Simulation summary

| Crystal | System | Theory | Remark | Result |
|---|---|---|---|---|
| amorphous InGaZnO4 of low density (4.75 g/cm³) | Zn atom (bonded to 4 O at 1.91 to 1.99 Å), defect-free, quenched sample 6 | HSE06 on r2SCAN geometries | such values missed their lab check; a learned potential made the glass; the sign means little, as η is near 1 | QCC C_Q for Zn-67 -18.9 MHz |
| amorphous In-Zn oxide (In:Zn = 1:2) | Zn atom (bonded to 4 O; 3.54 Å from the defect) at an O vacancy holding two H (charge +2; as one H on metal and a hydroxyl; the missing O was bonded to 2 In and 2 Zn; nearest metals Zn at 1.9 Å, In at 2.0 Å, In at 2.3 Å, Zn at 3.0 Å and Zn at 3.5 Å) | r2SCAN | such values missed their lab check; a learned potential made the glass | QCC C_Q for Zn-67 -12.4 MHz; quadrupole asymmetry parameter η 0.68 |
| a-InZnO (In:Zn = 2:1) | Zn atom (bonded to 5 O; 2.79 Å from the defect) at interstitial H (charge -1; as a hydroxyl; nearest metals In at 2.6 Å, Zn at 2.7 Å, In at 2.7 Å, In at 2.7 Å and Zn at 2.8 Å) | r2SCAN | such values missed their lab check; a learned potential made the glass; it may ionize in a larger cell; metals trap two of the electrons, and in HSE06 such forms are almost never as stable as charge +1 | QCC C_Q for Zn-67 4.5 MHz; quadrupole asymmetry parameter η 0.73 |
| a-GaZnO (Ga:Zn = 1:2) | Zn atom (bonded to 4 O; 3.75 Å from the defect) at interstitial H (charge -1; as a hydroxyl; nearest metals Zn at 2.5 Å, Zn at 2.7 Å, Zn at 2.8 Å, Ga at 2.9 Å and Ga at 3.0 Å) | HSE06 on r2SCAN geometries | such values missed their lab check; a learned potential made the glass; it may ionize in a larger cell; metals trap two of the electrons, and in HSE06 such forms are almost never as stable as charge +1; the sign means little, as η is near 1 | QCC C_Q for Zn-67 -14.1 MHz |